Calculated properties

Compound  Space group  Method  Result
BaZnSiO4  Cm  HSE  calculated least direct gap 5.62 eV; calculated band gap with spin-orbit coupling 5.43 eV
calcium titanium nitride Ca5Ti2N6  P-1  HSE  calculated least direct gap 3.03 eV; calculated band gap with spin-orbit coupling 2.87 eV
Ba3Au4In4  Immm  r²SCAN  volume 27 Å³/atom
Ca3GeTe4  Pmn2_1  r2SCAN+rVV10  shear modulus 24.1 GPa; Young's modulus 59.8 GPa; Poisson ratio 0.24; density 4.66 g/cm³; hydrostatic bulk modulus 38.6 GPa; universal anisotropy index 1.1
Rh-Pt-Cu compound RhPtCu2  R-3m  r²SCAN  net moment 0.1 μB/atom
titanium nickel carbide Ti2NiC  Cmcm  r²SCAN  volume 12 Å³/atom
Nb-Co-Ga compound Nb2Co3Ga  P6_3/mmc  r²SCAN  Curie temperature 983 K; mean field temperature 1590 K; Curie Weiss temperature 1590 K; magnon bandwidth 597 meV
titanium cobalt silicide Ti2Co3Si  P6_3/mmc  r²SCAN  Curie temperature 1.3 K; mean field temperature 1.6 K; Curie Weiss temperature 1.6 K
Zr4GaPN2  P-6m2  r²SCAN  field gradient Vzz (N) -0.11 ×10²¹ V/m²; field gradient's asymmetry (N) 0.00; quadrupole coupling size (N) 0.055 MHz; highest NQR line (N) 0.041 MHz
BaNiSn  Pnma  r²SCAN  reflectance (450 nm) 36 %; reflectance (550 nm) 40 %; reflectance (633 nm) 42 %; reflectance (650 nm) 42 %
Ta-V-Mo compound Ta2VMo6  C2/m  r²SCAN  states at the Fermi level per eV per atom of its element (Ta 5d) 0.39; states at the Fermi level per eV per atom of its element (V 3d) 0.57; states at the Fermi level per eV per atom of its element (Mo 4d) 0.33
HfCu2Ga2  I4/mmm  r²SCAN  wavelength (dip in reflectance) 440 nm; reflectance (dip in reflectance) 37 %